Within DFT-PBE, Al4As3P [P-43m] is found to have a hole effective mass (harmonic mean over directions) of 0.254 m_0, an arithmetic mean of the Voigt and Reuss shear moduli of 41.35 GPa, a Hill-averaged Young's modulus of 103.9 GPa, a C11 of 109.0 GPa and a C12 of 51.98 GPa.